Calculated properties

YRu₂Ge₂(001) (I4/mmm, No. 139), top layer a half layer of Y, then Ge; r²SCAN; azimuthally averaged tensile surface stress 0.3 N/m
PtAlSi(100) (F4̄3m, No. 216), top layer a half layer of Pt, then AlSi; r²SCAN; azimuthally averaged tensile surface stress 1.0 N/m
Ca₂RhZn₃(0001) (R3̄m, No. 166), top layer a half layer of Rh, then Ca; r²SCAN; azimuthally averaged tensile surface stress 0.1 N/m
MgPdAgGa (F-43m), (100) surface, ending in half a plane of PdAg over MgGa; r²SCAN; azimuthally averaged tensile surface stress 1.4 N/m
K₃GeO₃(NH₂) (P1̄, No. 2), (001) slab, top layer K, then K and O; r²SCAN; azimuthally averaged tensile surface stress 0.4 N/m
Sr₂Ti₆O₁₃(100) (C2/m, No. 12), top layer a half layer of O, then Sr; r²SCAN+U; azimuthally averaged tensile surface stress -0.1 N/m
Tm₂OS₂(001) (P2₁/c, No. 14), top layer S, then S and O; r²SCAN (remark: 4f levels left out); azimuthally averaged tensile surface stress 0.5 N/m
Y₂Au₂In(110) (P4/mbm, No. 127), top layer a half layer of In, then Y; r²SCAN; azimuthally averaged tensile surface stress 0.5 N/m
Ni₂FeO₄(111) (Fd3̄m, No. 227), top layer a half layer of Ni, then Fe; r²SCAN; azimuthally averaged tensile surface stress -0.4 N/m
Y5PtBi2 (Pnma), (010) surface, ending in Bi over Y; r²SCAN+rVV10; azimuthally averaged tensile surface stress 2.0 N/m
LaMnN2 (Pmmn), (001) surface, ending in N over La; r²SCAN; azimuthally averaged tensile surface stress 3.4 N/m
Sb₂AsS₂(101̄) (C2/m, No. 12), top layer S, then Sb and As; r²SCAN+rVV10; azimuthally averaged tensile surface stress 0.2 N/m
NdMn₂Si₂(001) (I4/mmm, No. 139), top layer a half layer of Nd, then Si; r²SCAN; azimuthally averaged tensile surface stress 1.2 N/m
LaMgGe(100) (P4/nmm, No. 129), top layer LaMgGe, then LaMgGe; r²SCAN; azimuthally averaged tensile surface stress 1.2 N/m
Au₄Al(100) (P2₁3, No. 198), top layer Au, then Au, Au and Al; r²SCAN; azimuthally averaged tensile surface stress 0.0 N/m
10H-ZnS(112̄0), top layer ZnS, then ZnS; r²SCAN; azimuthally averaged tensile surface stress 0.1 N/m
B19 MgCd(001), top layer Mg, then Cd; r²SCAN; azimuthally averaged tensile surface stress 0.6 N/m
β-CuI(213̄0) (P6₃mc, No. 186), top layer CuI, then CuI; r²SCAN+rVV10; azimuthally averaged tensile surface stress 0.1 N/m
HfNi₂Si₂(101) (I4/mmm, No. 139), top layer a half layer of Hf, then Ni; r²SCAN; azimuthally averaged tensile surface stress 0.8 N/m
Fe₃AlSi₂(103) (P4/mmm, No. 123), top layer Fe₃AlSi₂, then Fe₃AlSi₂; r²SCAN; azimuthally averaged tensile surface stress 3.4 N/m
Ca₃Ga₃Ge₃O₁₄(101̄0) (P321, No. 150), top layer O, then Ca; r²SCAN; azimuthally averaged tensile surface stress -1.0 N/m
Sr₆Cr₂RuO₁₂(100) (C2/m, No. 12), top layer a half layer of O, then SrO; r²SCAN; azimuthally averaged tensile surface stress -1.2 N/m
SrCa₂LaAu₄(0001) (R3̄m, No. 166), top layer a half layer of Sr, then Au; r²SCAN; azimuthally averaged tensile surface stress 0.9 N/m
TlTmTe₂(0001) (R3̄m, No. 166), top layer a half layer of Tl, then Te; r²SCAN+rVV10 (remark: 4f levels left out); azimuthally averaged tensile surface stress 0.3 N/m